Calculated properties

[DFT-LDA] D022 TaAl3, +2% uniaxial strain along [001], other dimensions held: computed band gap = 0.00 eV [observed: unstrained TaAl3 (I4/mmm): band gap 0 eV (metallic, no gap)]